NiAuSb4 (space group P21/c) | DFT-r2SCAN | unscreened intraband plasma energy 4.14 eV | lowest principal unscreened plasma frequency 4.06 eV | lowest plasmon energy ħω_pl 16.10 eV | quasi-static Q_LSPR (−ε1/ε2) at 633 nm 0.05 | fraction of incident sunlight absorbed by an opaque specimen 36 % | T_vis of a 10 nm film 11 %
C13H12O5 (space group P21) | r²SCAN+rVV10 shifted to the HSE06 gap | RI (long-wavelength limit) 1.71 | clamped-ion dielectric permittivity ε(∞) 2.92 | refractive index n (λ = 589 nm) 1.75 | long-wavelength birefringence 0.170 | birefringence at a wavelength of 589 nm 0.201 | νd 25
Fe2Pd6Au (space group C2/m) | DFT-r2SCAN | magnetic moment per atom 0.94 Bohr magnetons per atom
Pd8Pt2Ge (space group C2/m) | DFT-r2SCAN | NN Pd–Ge separation 2.67 Å | shortest Pd–Pd distance 2.69 Å | NN Pd–Pt separation 2.75 Å
UOSeBr (space group R3m) | r²SCAN+rVV10 | atomic volume 22.3 A^3/atom
LiC5H3O4N2·H2O (space group P1) | r²SCAN+rVV10 | C44 19.6 GPa | C55 19.2 GPa | C66 30.1 GPa | C14 -0.4 GPa | C15 -2.3 GPa | C16 29.5 GPa
Li3TbDy2Se6 (space group C2/m) | DFT-r2SCAN | hole effective mass perpendicular to the ab plane 0.35 m_0 | mh* (∥ a) 1.9 m_0 | effective hole mass parallel to b 1.9 m_0
zinc gallium oxide (space group Imma) | DFT-r2SCAN | splitting of the top two valence bands 0.13 eV